Formula	System	Method	Result
a 4-atom Bi cluster on bare Ge(100), with buckled dimers (p(2×2))	lowest flat-lying form	r²SCAN+rVV10	shortest Bi-Bi distance within the cluster 3.05 Å; shortest distance to a surface Ge atom 2.75 Å; net Bader charge on the cluster 0.25 e; net Hirshfeld spin moment on the cluster 0.0 μB; adhesion energy against the free cluster frozen in this shape (positive if bound) 5.71 eV
Bi2 cluster adsorbed on monolayer MoTe2	most stable flat-lying geometry	r²SCAN+rVV10	shortest Bi-Bi distance within the cluster 2.68 Å; shortest distance to a surface Te atom 3.66 Å; net Bader charge on the cluster 0.06 e; net Hirshfeld spin moment on the cluster 0.0 μB; adhesion energy against the free cluster frozen in this shape (positive if bound) 0.45 eV